Relaxed structures from a DFT study of SiH3CH3 adsorbed on Si-terminated tetragonal MoSi2(112) precovered with 4.0 PF3 per nm²

They can include metastable forms and reference structures, such as a clean host or a free molecule. Learned potentials proposed many of the starting structures, and made any amorphous part.

A slab (CF15H6Mo24P5Si61), relaxed in rev-vdW-DF2 with the first 48 atoms held:
112
Lattice="12.8556 0 0 -3.222 9.6417 0 0 0 27.5" pbc="T T F"
Si 3.178 3.18 6
Si 9.606 3.18 6
Si -0.039 6.394 6
Si 6.389 6.394 6
Si 3.172 9.608 6
Si 9.6 9.608 6
Si 5.609 2.397 6.673
Si 12.036 2.397 6.673
Si 2.392 5.611 6.673
Si 8.82 5.611 6.673
Si -0.825 8.825 6.673
Si 5.603 8.825 6.673
Mo 1.581 1.583 7.321
Mo 8.009 1.583 7.321
Mo 4.793 4.797 7.321
Mo 11.22 4.797 7.321
Mo 1.576 8.011 7.321
Mo 8.004 8.011 7.321
Si 3.982 0.769 7.968
Si 10.41 0.769 7.968
Si 0.765 3.983 7.968
Si 7.193 3.983 7.968
Si 3.977 7.197 7.968
Si 10.404 7.197 7.968
Si 3.196 3.199 8.641
Si 9.624 3.199 8.641
Si -0.02 6.413 8.641
Si 6.407 6.413 8.641
Si 3.191 9.627 8.641
Si 9.619 9.627 8.641
Mo 5.597 2.385 9.289
Mo 12.024 2.385 9.289
Mo 2.38 5.599 9.289
Mo 8.808 5.599 9.289
Mo -0.836 8.813 9.289
Mo 5.591 8.813 9.289
Si 1.57 1.571 9.937
Si 7.997 1.571 9.937
Si 4.781 4.785 9.937
Si 11.209 4.785 9.937
Si 1.564 7.999 9.937
Si 7.992 7.999 9.937
Si 4 0.787 10.609
Si 10.428 0.787 10.609
Si 0.784 4.001 10.609
Si 7.212 4.001 10.609
Si 3.995 7.215 10.609
Si 10.423 7.215 10.609
Mo 6.405 0.015 11.331
Mo 3.18 3.161 11.272
Mo -0.043 6.445 11.326
Mo 6.41 6.357 11.283
Mo 9.618 9.581 11.279
Mo 9.606 3.223 11.362
Si 12.05 2.389 11.844
Si 5.52 2.457 11.841
Si 8.752 5.662 11.784
Si -0.891 8.894 11.799
Si 2.39 5.598 11.909
Si 5.616 8.777 11.908
Si 8.185 1.503 12.506
Si -1.455 4.785 12.591
Si 1.82 8.008 12.589
Si 1.595 1.563 12.722
Si 8.011 7.967 12.717
Si 4.786 4.754 12.774
Mo 10.509 0.744 13.124
Mo 0.833 3.989 13.155
Mo 4.076 7.171 13.15
Mo 3.935 0.78 13.275
Mo 7.193 3.932 13.334
Mo 10.395 7.206 13.338
Si 3.193 3.182 13.848
Si 9.604 9.567 13.831
Si 6.277 1.412 13.889
Si 6.406 6.36 13.855
Si -0.139 8.041 13.867
Si 9.383 5.038 13.962
Si 9.611 2.801 14.078
Si -0.437 2.202 14.337
Si 5.971 8.662 14.445
Si 2.68 5.474 14.476
Si -0.025 5.836 14.601
Si 3.475 8.895 14.831
P 3.65 0.844 15.607
P 6.826 3.985 15.661
P 10.074 7.315 15.674
H -0.412 2.059 16.223
F 2.244 1.203 16.255
F 5.431 4.364 16.302
F 8.656 7.707 16.268
F 4.498 1.826 16.523
F 0.707 9.196 16.514
F 7.13 2.711 16.573
F 7.691 4.984 16.552
P 1.292 5.723 16.623
F 10.282 6.034 16.604
F -1.934 8.297 16.585
P 4.639 8.939 16.795
F 1.481 4.226 17.132
F 8.843 0.456 17.258
F 2.454 6.486 17.424
F 5.313 7.641 17.388
H 9.872 2.982 17.474
H 11.554 0.381 17.702
Si 12.038 1.788 17.704
F 0.202 6.121 17.747
F 3.621 9.171 17.995
C 10.74 3.05 18.145
H 11.148 4.069 18.093
H 0.445 1.921 18.477
H 10.382 2.875 19.172

A slab (CF15H6Mo24P5Si61), relaxed in rev-vdW-DF2 with the first 48 atoms held:
112
Lattice="12.8556 0 0 -3.222 9.6417 0 0 0 27.5" pbc="T T F"
Si 3.178 3.18 6
Si 9.606 3.18 6
Si -0.039 6.394 6
Si 6.389 6.394 6
Si 3.172 9.608 6
Si 9.6 9.608 6
Si 5.609 2.397 6.673
Si 12.036 2.397 6.673
Si 2.392 5.611 6.673
Si 8.82 5.611 6.673
Si -0.825 8.825 6.673
Si 5.603 8.825 6.673
Mo 1.581 1.583 7.321
Mo 8.009 1.583 7.321
Mo 4.793 4.797 7.321
Mo 11.22 4.797 7.321
Mo 1.576 8.011 7.321
Mo 8.004 8.011 7.321
Si 3.982 0.769 7.968
Si 10.41 0.769 7.968
Si 0.765 3.983 7.968
Si 7.193 3.983 7.968
Si 3.977 7.197 7.968
Si 10.404 7.197 7.968
Si 3.196 3.199 8.641
Si 9.624 3.199 8.641
Si -0.02 6.413 8.641
Si 6.407 6.413 8.641
Si 3.191 9.627 8.641
Si 9.619 9.627 8.641
Mo 5.597 2.385 9.289
Mo 12.024 2.385 9.289
Mo 2.38 5.599 9.289
Mo 8.808 5.599 9.289
Mo -0.836 8.813 9.289
Mo 5.591 8.813 9.289
Si 1.57 1.571 9.937
Si 7.997 1.571 9.937
Si 4.781 4.785 9.937
Si 11.209 4.785 9.937
Si 1.564 7.999 9.937
Si 7.992 7.999 9.937
Si 4 0.787 10.609
Si 10.428 0.787 10.609
Si 0.784 4.001 10.609
Si 7.212 4.001 10.609
Si 3.995 7.215 10.609
Si 10.423 7.215 10.609
Mo 3.175 3.192 11.265
Mo -0.051 6.403 11.295
Mo 6.414 6.37 11.315
Mo 3.201 9.62 11.283
Mo 9.628 9.586 11.323
Mo 9.604 3.218 11.369
Si 5.516 2.455 11.8
Si 2.409 5.601 11.844
Si 8.764 5.665 11.805
Si 12.053 2.382 11.855
Si -0.825 8.825 11.886
Si 5.582 8.779 11.852
Si 8.158 1.479 12.514
Si -1.477 4.77 12.607
Si 1.611 7.989 12.588
Si 1.639 1.563 12.656
Si 4.79 4.745 12.74
Si 8.026 7.985 12.713
Mo 4.009 0.76 13.106
Mo 10.464 0.748 13.16
Mo 0.833 3.997 13.174
Mo 4.012 7.194 13.179
Mo 7.212 3.994 13.339
Mo -2.364 7.289 13.389
Si 6.254 1.613 13.872
Si 3.22 3.007 13.908
Si 0.093 6.305 13.876
Si 6.366 6.357 13.88
Si 9.568 9.603 13.882
Si 9.594 2.867 14.026
Si 9.409 5.144 14.029
Si 2.803 5.32 14.326
Si -0.472 2.236 14.374
Si 5.847 8.652 14.374
Si -0.236 8.641 14.5
Si 2.772 9.014 14.472
P 6.889 3.838 15.662
P 10.148 7.386 15.723
F 5.469 4.132 16.319
H 2.851 5.192 16.266
F 8.668 7.225 16.286
P 1.272 8.499 16.376
F 7.164 2.492 16.481
H 1.915 2.384 16.625
P 11.613 2.194 16.727
F 7.723 4.759 16.657
F -2.043 6.287 16.656
F -2.374 8.636 16.655
P 5.721 8.381 16.758
F 4.631 0.268 17.108
F 2.455 7.663 17.143
F 10.121 1.957 17.193
F -1.039 3.624 17.343
H 3.526 2.402 17.369
F 5.324 7.029 17.448
F 0.209 7.897 17.448
F 4.682 9.356 17.412
C 2.491 2.745 17.493
Si 2.43 4.606 17.635
F 6.972 8.772 17.623
F 12.348 1.332 17.821
H 1.067 5.144 17.885
H 2.08 2.268 18.396
H 3.411 5.139 18.619

A slab (CF15H6Mo24P5Si61), relaxed in rev-vdW-DF2 with the first 48 atoms held:
112
Lattice="12.8556 0 0 -3.222 9.6417 0 0 0 27.5" pbc="T T F"
Si 3.178 3.18 6
Si 9.606 3.18 6
Si -0.039 6.394 6
Si 6.389 6.394 6
Si 3.172 9.608 6
Si 9.6 9.608 6
Si 5.609 2.397 6.673
Si 12.036 2.397 6.673
Si 2.392 5.611 6.673
Si 8.82 5.611 6.673
Si -0.825 8.825 6.673
Si 5.603 8.825 6.673
Mo 1.581 1.583 7.321
Mo 8.009 1.583 7.321
Mo 4.793 4.797 7.321
Mo 11.22 4.797 7.321
Mo 1.576 8.011 7.321
Mo 8.004 8.011 7.321
Si 3.982 0.769 7.968
Si 10.41 0.769 7.968
Si 0.765 3.983 7.968
Si 7.193 3.983 7.968
Si 3.977 7.197 7.968
Si 10.404 7.197 7.968
Si 3.196 3.199 8.641
Si 9.624 3.199 8.641
Si -0.02 6.413 8.641
Si 6.407 6.413 8.641
Si 3.191 9.627 8.641
Si 9.619 9.627 8.641
Mo 5.597 2.385 9.289
Mo 12.024 2.385 9.289
Mo 2.38 5.599 9.289
Mo 8.808 5.599 9.289
Mo -0.836 8.813 9.289
Mo 5.591 8.813 9.289
Si 1.57 1.571 9.937
Si 7.997 1.571 9.937
Si 4.781 4.785 9.937
Si 11.209 4.785 9.937
Si 1.564 7.999 9.937
Si 7.992 7.999 9.937
Si 4 0.787 10.609
Si 10.428 0.787 10.609
Si 0.784 4.001 10.609
Si 7.212 4.001 10.609
Si 3.995 7.215 10.609
Si 10.423 7.215 10.609
Mo 3.162 3.191 11.31
Mo 9.622 3.177 11.297
Mo -0.01 6.374 11.32
Mo 6.392 6.404 11.272
Mo 3.194 9.614 11.289
Mo 9.598 9.634 11.347
Si 5.609 2.394 11.837
Si 11.963 2.43 11.799
Si 8.812 5.616 11.831
Si -0.82 8.804 11.842
Si 2.384 5.628 11.866
Si 5.611 8.817 11.931
Si 1.706 1.541 12.596
Si 4.866 4.777 12.625
Si 8.031 1.556 12.661
Si 11.242 4.771 12.702
Si 1.626 7.999 12.66
Si 7.958 7.968 12.711
Mo 4.026 7.232 13.129
Mo 4.035 0.775 13.164
Mo 7.225 4.002 13.159
Mo 10.445 7.192 13.164
Mo 10.431 0.81 13.283
Mo 0.847 4.067 13.363
Si 3.285 3.053 13.897
Si 9.581 3.129 13.881
Si 6.45 6.338 13.879
Si -0.081 6.382 13.876
Si 3.182 9.516 13.9
Si -0.27 1.953 14.039
Si 9.58 9.326 13.988
Si 5.981 2.182 14.335
Si 3.028 5.386 14.312
Si 9.105 5.43 14.345
Si -0.512 8.661 14.373
Si 5.663 8.554 14.553
P 10.216 0.601 15.712
P 0.647 4.121 15.705
F 11.197 1.723 16.419
F -0.769 4.266 16.394
F 8.968 1.119 16.568
F 1.178 2.905 16.591
F 1.346 5.246 16.616
P 5.289 2.095 16.692
P 8.666 5.188 16.71
P -0.777 8.18 16.661
F 7.616 9.114 16.666
H 5.178 6.478 16.836
H 3.42 8.138 17.024
F 4.714 3.479 17.175
F 7.342 4.468 17.159
F -1.52 6.891 17.179
F 4.147 1.162 17.254
F 8.476 6.548 17.463
F 0.533 8.063 17.518
F -1.544 9.264 17.499
F 9.67 4.479 17.682
F 6.365 1.852 17.814
Si 4.418 7.337 17.802
H 5.374 8.276 18.461
H 2.874 5.552 18.608
C 3.561 6.265 19.084
H 4.299 5.694 19.665
H 2.981 6.883 19.785

A slab (CF15H6Mo24P5Si61), relaxed in rev-vdW-DF2 with the first 48 atoms held:
112
Lattice="12.8556 0 0 -3.222 9.6417 0 0 0 27.5" pbc="T T F"
Si 3.178 3.18 6
Si 9.606 3.18 6
Si -0.039 6.394 6
Si 6.389 6.394 6
Si 3.172 9.608 6
Si 9.6 9.608 6
Si 5.609 2.397 6.673
Si 12.036 2.397 6.673
Si 2.392 5.611 6.673
Si 8.82 5.611 6.673
Si -0.825 8.825 6.673
Si 5.603 8.825 6.673
Mo 1.581 1.583 7.321
Mo 8.009 1.583 7.321
Mo 4.793 4.797 7.321
Mo 11.22 4.797 7.321
Mo 1.576 8.011 7.321
Mo 8.004 8.011 7.321
Si 3.982 0.769 7.968
Si 10.41 0.769 7.968
Si 0.765 3.983 7.968
Si 7.193 3.983 7.968
Si 3.977 7.197 7.968
Si 10.404 7.197 7.968
Si 3.196 3.199 8.641
Si 9.624 3.199 8.641
Si -0.02 6.413 8.641
Si 6.407 6.413 8.641
Si 3.191 9.627 8.641
Si 9.619 9.627 8.641
Mo 5.597 2.385 9.289
Mo 12.024 2.385 9.289
Mo 2.38 5.599 9.289
Mo 8.808 5.599 9.289
Mo -0.836 8.813 9.289
Mo 5.591 8.813 9.289
Si 1.57 1.571 9.937
Si 7.997 1.571 9.937
Si 4.781 4.785 9.937
Si 11.209 4.785 9.937
Si 1.564 7.999 9.937
Si 7.992 7.999 9.937
Si 4 0.787 10.609
Si 10.428 0.787 10.609
Si 0.784 4.001 10.609
Si 7.212 4.001 10.609
Si 3.995 7.215 10.609
Si 10.423 7.215 10.609
Mo 3.186 3.194 11.248
Mo 9.602 3.223 11.318
Mo -0.044 6.408 11.279
Mo 6.407 6.374 11.298
Mo 3.207 9.628 11.286
Mo 9.621 9.578 11.287
Si 5.519 2.464 11.804
Si 2.416 5.601 11.844
Si 8.75 5.676 11.827
Si 12.053 2.36 11.91
Si -0.84 8.822 11.892
Si 5.583 8.8 11.861
Si 8.194 1.526 12.528
Si -1.431 4.746 12.548
Si 1.602 7.987 12.596
Si 1.606 1.556 12.722
Si 8.04 8.002 12.738
Si 4.78 4.742 12.753
Mo 4.007 0.758 13.1
Mo 0.849 3.987 13.139
Mo 10.476 0.767 13.168
Mo 4.016 7.192 13.178
Mo 7.189 3.969 13.344
Mo -2.389 7.253 13.353
Si 0.006 0.027 13.85
Si 6.258 1.577 13.85
Si 6.382 6.35 13.845
Si 3.21 3.008 13.897
Si 9.508 4.889 13.919
Si 0.084 6.287 13.877
Si 2.748 5.338 14.323
Si 5.892 8.643 14.373
Si -0.612 2.338 14.478
Si 9.505 2.634 14.523
Si -0.318 8.641 14.455
Si 2.752 8.996 14.488
P 6.729 3.872 15.657
P 10.006 7.3 15.667
F 5.303 4.298 16.225
H 2.717 5.214 16.234
F 8.514 7.135 16.183
P 1.175 8.522 16.37
H 1.539 2.47 16.549
F 6.807 2.514 16.494
P 10.802 2.613 16.563
F 10.652 6.199 16.609
F -2.534 8.546 16.603
F 7.578 4.732 16.679
P 5.683 8.327 16.801
F 4.479 0.315 17.057
F 11.191 1.184 17.164
F 2.343 7.756 17.214
H 3.164 2.331 17.279
F -1.044 3.598 17.319
F 5.014 6.998 17.29
C 2.162 2.762 17.41
F 0.074 7.92 17.397
F 4.712 9.401 17.4
Si 2.241 4.616 17.592
F 9.648 2.872 17.664
H 0.929 5.264 17.841
F 6.843 8.433 17.842
H 1.712 2.318 18.312
H 3.27 5.061 18.572

A slab (CF15H6Mo24P5Si61), relaxed in rev-vdW-DF2 with the first 48 atoms held:
112
Lattice="12.8556 0 0 -3.222 9.6417 0 0 0 27.5" pbc="T T F"
Si 3.178 3.18 6
Si 9.606 3.18 6
Si -0.039 6.394 6
Si 6.389 6.394 6
Si 3.172 9.608 6
Si 9.6 9.608 6
Si 5.609 2.397 6.672
Si 12.036 2.397 6.672
Si 2.392 5.611 6.672
Si 8.82 5.611 6.672
Si -0.825 8.824 6.672
Si 5.603 8.824 6.672
Mo 1.581 1.583 7.32
Mo 8.009 1.583 7.32
Mo 4.793 4.797 7.32
Mo 11.22 4.797 7.32
Mo 1.576 8.01 7.32
Mo 8.004 8.01 7.32
Si 3.982 0.769 7.968
Si 10.41 0.769 7.968
Si 0.765 3.983 7.968
Si 7.193 3.983 7.968
Si 3.977 7.197 7.968
Si 10.404 7.197 7.968
Si 3.196 3.199 8.641
Si 9.624 3.199 8.641
Si -0.02 6.413 8.641
Si 6.407 6.413 8.641
Si 3.191 9.627 8.641
Si 9.619 9.627 8.641
Mo 5.597 2.385 9.289
Mo 12.024 2.385 9.289
Mo 2.38 5.599 9.289
Mo 8.808 5.599 9.289
Mo -0.836 8.813 9.289
Mo 5.591 8.813 9.289
Si 1.57 1.571 9.937
Si 7.997 1.571 9.937
Si 4.781 4.785 9.937
Si 11.209 4.785 9.937
Si 1.564 7.999 9.937
Si 7.992 7.999 9.937
Si 4 0.787 10.609
Si 10.428 0.787 10.609
Si 0.784 4.001 10.609
Si 7.212 4.001 10.609
Si 3.995 7.215 10.609
Si 10.423 7.215 10.609
Mo 3.162 3.192 11.31
Mo 9.623 3.177 11.297
Mo -0.009 6.375 11.322
Mo 6.392 6.404 11.271
Mo 3.194 9.614 11.289
Mo 9.599 9.633 11.344
Si 5.61 2.393 11.84
Si 11.966 2.427 11.801
Si 8.812 5.615 11.832
Si -0.822 8.806 11.846
Si 2.383 5.63 11.865
Si 5.613 8.818 11.927
Si 1.701 1.542 12.6
Si 4.869 4.775 12.62
Si 8.034 1.556 12.66
Si 11.243 4.771 12.699
Si 1.628 7.999 12.656
Si 7.957 7.966 12.714
Mo 4.027 7.234 13.133
Mo 4.035 0.777 13.165
Mo 7.227 4 13.159
Mo 10.441 7.191 13.163
Mo 10.436 0.811 13.276
Mo 0.847 4.07 13.368
Si 3.283 3.05 13.897
Si 9.583 3.125 13.88
Si 6.449 6.33 13.877
Si -0.087 6.381 13.88
Si 3.182 9.514 13.896
Si 9.586 9.335 13.977
Si -0.279 1.964 14.052
Si 5.991 2.172 14.34
Si 3.036 5.379 14.302
Si 9.11 5.422 14.35
Si -0.499 8.655 14.377
Si 5.697 8.545 14.539
P 10.21 0.581 15.707
P 0.663 4.136 15.715
F 11.192 1.716 16.409
F -0.748 4.307 16.41
F 8.962 1.119 16.561
F 1.176 2.911 16.598
F 1.386 5.252 16.616
P 5.268 2.043 16.692
P 8.659 5.127 16.703
P -0.954 8.222 16.656
F 7.611 9.111 16.683
H 5.293 6.248 16.752
H 2.789 7.919 16.787
F 4.6 3.394 17.138
F 7.4 4.274 17.102
F -1.782 6.962 17.111
F 4.155 1.048 17.205
H 4.088 9.057 17.244
F -1.753 9.345 17.406
F 8.316 6.453 17.462
F 0.256 8.056 17.644
C 3.493 8.199 17.586
F 9.695 4.504 17.7
F 6.298 1.868 17.869
Si 4.621 6.757 17.991
H 2.914 8.503 18.47
H 3.842 5.634 18.593
H 5.684 7.168 18.956

A slab (F15Mo24P5Si60), relaxed in rev-vdW-DF2 with the first 48 atoms held:
104
Lattice="12.8556 0 0 -3.222 9.6417 0 0 0 27.5" pbc="T T F"
Si 3.178 3.18 6
Si 9.606 3.18 6
Si -0.039 6.394 6
Si 6.389 6.394 6
Si 3.172 9.608 6
Si 9.6 9.608 6
Si 5.609 2.397 6.673
Si 12.036 2.397 6.673
Si 2.392 5.611 6.673
Si 8.82 5.611 6.673
Si -0.825 8.825 6.673
Si 5.603 8.825 6.673
Mo 1.581 1.583 7.321
Mo 8.009 1.583 7.321
Mo 4.793 4.797 7.321
Mo 11.22 4.797 7.321
Mo 1.576 8.011 7.321
Mo 8.004 8.011 7.321
Si 3.982 0.769 7.968
Si 10.41 0.769 7.968
Si 0.765 3.983 7.968
Si 7.193 3.983 7.968
Si 3.977 7.197 7.968
Si 10.404 7.197 7.968
Si 3.196 3.199 8.641
Si 9.624 3.199 8.641
Si -0.02 6.413 8.641
Si 6.407 6.413 8.641
Si 3.191 9.627 8.641
Si 9.619 9.627 8.641
Mo 5.597 2.385 9.289
Mo 12.024 2.385 9.289
Mo 2.38 5.599 9.289
Mo 8.808 5.599 9.289
Mo -0.836 8.813 9.289
Mo 5.591 8.813 9.289
Si 1.57 1.571 9.937
Si 7.997 1.571 9.937
Si 4.781 4.785 9.937
Si 11.209 4.785 9.937
Si 1.564 7.999 9.937
Si 7.992 7.999 9.937
Si 4 0.787 10.609
Si 10.428 0.787 10.609
Si 0.784 4.001 10.609
Si 7.212 4.001 10.609
Si 3.995 7.215 10.609
Si 10.423 7.215 10.609
Mo 6.406 0.016 11.331
Mo 3.182 3.165 11.264
Mo -0.042 6.444 11.322
Mo 6.41 6.358 11.28
Mo 9.613 9.583 11.258
Mo 9.607 3.221 11.356
Si 5.52 2.456 11.846
Si 8.754 5.662 11.782
Si -0.897 8.903 11.799
Si -0.796 2.382 11.887
Si 2.386 5.598 11.91
Si 5.616 8.78 11.905
Si 8.184 1.507 12.507
Si -1.452 4.785 12.599
Si 1.824 8.011 12.596
Si 1.577 1.564 12.746
Si 8.019 7.97 12.716
Si 4.786 4.754 12.771
Mo 10.511 0.744 13.125
Mo 0.838 3.995 13.161
Mo 4.08 7.173 13.152
Mo 3.935 0.785 13.267
Mo 7.195 3.932 13.329
Mo 10.39 7.213 13.327
Si 3.199 3.182 13.837
Si 6.41 6.354 13.847
Si 9.626 9.591 13.813
Si 6.274 1.393 13.892
Si -0.142 8.042 13.859
Si 9.384 5.044 13.96
Si 9.604 2.805 14.076
Si -0.476 2.225 14.406
Si 5.979 8.653 14.425
Si 2.685 5.474 14.475
Si -0.019 5.843 14.615
Si 3.523 8.893 14.866
P 3.648 0.851 15.604
P 6.829 3.982 15.66
P 10.084 7.326 15.673
F 2.241 1.191 16.248
F 5.432 4.367 16.293
F 8.678 7.748 16.27
F 4.489 1.843 16.512
F 7.693 4.983 16.544
F 0.733 9.204 16.501
F 7.125 2.707 16.566
P 1.309 5.755 16.64
F 10.273 6.037 16.59
F -1.895 8.289 16.57
P 4.68 8.968 16.829
F 8.922 0.456 17.245
F 1.483 4.273 17.17
F 2.501 6.511 17.403
F 5.342 7.658 17.395
F 0.239 6.22 17.74
F 3.686 9.226 18.034
